Calculated properties

Within PBEsol on HSE06 geometries, a Ge vacancy in germanium-I (at the measured lattice, charge -3, spin 1/2, about C1 symmetry, nucleus: Ge with 3 Ge at 2.49 to 2.54 Å, 3.19 Å from the atom with the most spin) (remark: probably depends on the cell's size; sensitive to the k-mesh) is found to have a Voronoi atomic spin population ρ of 0.084 electrons. ruthenium incorporated at one Si lattice site 4.5 Å beneath the IrSi(011) surface (Si-terminated) (b < a < c setting) was studied in rev-vdW-DF2 (remark: a whole plane shifted sideways, so it may depend on the slab's size), where its signed vertical distance of Ru above the clean slab's top atoms equals -4.46 Å, its off-site displacement of Ru equals 0.52 Å, its shortest Ru–Ir distance equals 2.45 Å, its shortest Ru–Si distance equals 2.75 Å, its Bader effective charge of Ru equals 0.26 e and its maximum host-atom displacement Δr_max equals 0.61 Å. An F atom (bonded to Si, and to Zn of the surface) of intact adsorbed SiF4 on InGaZnO4 (amorphous, bare surface) (adsorbed at an areal density of 0.86/nm²) was studied in PBEsol ΔSCF on r2SCAN+rVV10 geometries (remark: its lab check passed, but had no case like this; one small patch, and a learned potential made the glass), where its EB(F 1s) (adsorbate-free surface E_vac = 0, calibrated to one experimental line) equals 691.47 eV. Within r2SCAN+rVV10, the reaction SiH3CH3(g) → SiH2CH3* + H* (dissociative adsorption) at two bonded surface atoms (bare Si and bare Si) on otherwise H-covered Si(110) (1.25 nm² cell) is found to have a new Si-Si bond length in the product of 2.36 Å and a new H-Si bond length in the product of 1.50 Å. Within RPBE, the aluminum adatom on a (111)-oriented, Al-terminated surface of CsCl-structure NiAl (bulk-truncated surface, most stable termination) (remark: not checked against measurements; this ideal face wouldn't be stable in equilibrium) is found to have an effective formation energy, measured from the perfectly stoichiometric bulk crystal at 300 °C of 0.44 eV. gaseous SiCl3(NH3)⁺ (singlet, cation of: amminetrichlorosilicon) was studied in ωB97X-D3(BJ), where its Hirshfeld charge of the silicon atom equals 0.44 e, its per-atom Cl Hirshfeld charge equals 0.01 e and its Hirshfeld partial charge of the ammonia ligand equals 0.53 e. Within r2SCAN+rVV10, a wurtzite Al0.67Sc0.33N(0001) capacitor with Hf(0001) electrodes under short-circuit boundary conditions (8 cation planes thick, ordered alloy with zigzag chains of the rarer cation, hcp Hf strained to fit the film, single domain, planes counted from the interface that the polarization points away from) (remark: not checked against measurements; an interface reacted) is found to have a mean QTAIM charge of the cations in cation plane 1 of 1.48 e, a mean QTAIM charge of the cations in cation plane 2 of 2.20 e, a mean QTAIM charge of the cations in cation plane 3 of 2.23 e, a mean QTAIM charge of the cations in cation plane 4 of 2.23 e, a mean QTAIM charge of the cations in cation plane 5 of 2.22 e and a mean QTAIM charge of the cations in cation plane 6 of 2.22 e. A C atom (bonded to 3 Si at 1.78 to 1.79 Å; 2.1 Å from the defect's centre; 6.0 Å into the 4H-SiC from the interface at the C face (000-1) of 4H-SiC) at a Si vacancy (charge -3; spin moment 1 μB; 3.9 Å into the 4H-SiC from the interface at the C face (000-1) of 4H-SiC) in a stack of SiO2 on the polar faces of 4H-SiC (model 4) was studied in PBEsol ΔSCF on HSE06 geometries (remark: atoms' shifts narrowly missed their lab check; one small model of the interface; the mean of any spin-split line), where its ΔBE (C 1s, same atom, with defect minus without) equals -2.80 eV. The reaction O-HfCl3* + glycol → O-HfCl2(OCH2CH2OH)* + HCl (co-reactant's ligand exchange; following O-H* + HfCl4 → O-HfCl3* + HCl; the grafted Hf is bonded to one O and one OH of the surface) on alpha-cristobalite SiO2 (101) surface, single silanol coverage 4.9 /nm² (surface cell area 1.63 nm²) was studied in transition-state theory on ωB97M-V//r2SCAN+rVV10 (remark: r2SCAN+rVV10 missed its lab check on barriers; a lower path may exist; the products lie above the transition state), where its log10 of the number of barrier crossings per second per free site from the gas at 1 Torr, 300 °C equals 4.8, its log10 of the number of barrier crossings per second per free site from the gas at 1 Torr, 400 °C equals 3.9, its log10 of the surface reaction rate constant in s⁻¹, starting from the adsorbed state, at 100 °C equals 1.0, its log10 of the surface reaction rate constant in s⁻¹, starting from the adsorbed state, at 200 °C equals 3.4, its log10 of the surface reaction rate constant in s⁻¹, starting from the adsorbed state, at 300 °C equals 4.9 and its log10 of the surface reaction rate constant in s⁻¹, starting from the adsorbed state, at 400 °C equals 6.0. Within r2SCAN meta-GGA, lithium platinum hydride (Li2PtH2) in Immm, #71 (r2SCAN-relaxed structure, a < b < c) is found to have a ρλ along the a axis at constant λ of 15.8 ×10⁻¹⁶ Ω m², a product of bulk resistivity and electron mean free path for current along b, with constant mean free path of 23.0 ×10⁻¹⁶ Ω m², a ρ₀λ product along c (constant mean free path approximation) of 527 ×10⁻¹⁶ Ω m² and a ρλ (constant λ, from direction-averaged σ) of 27.7 ×10⁻¹⁶ Ω m². Within PBE0-D3(BJ)//ωB97X-D3(BJ), the gas-phase dissociative ionization e⁻ + LaCl2(SMe) → LaCl(SMe) + Cl⁺ + 2 e⁻ (remark: not checked against measurements) is found to have an Eth (thermochemical, 0 K) of 18.24 eV. Within r2SCAN meta-GGA, a Zn atom (bonded to 5 O; to 4 O without the defect; 3.99 Å from the defect) at an O vacancy holding one H (charge +1; as H on metal; the missing O was bonded to 2 In and 2 Zn; nearest metals Zn at 2.0 Å, Zn at 2.1 Å, In at 2.1 Å, In at 2.4 Å and Zn at 3.4 Å) in In-Zn-O in the amorphous phase (In:Zn at. ratio 1:2) (remark: such values missed their lab check; a learned potential made the glass) is found to have a ⁶⁷Zn C_Q of -15.5 MHz and an asymmetry parameter of the nuclear quadrupole interaction of 0.89.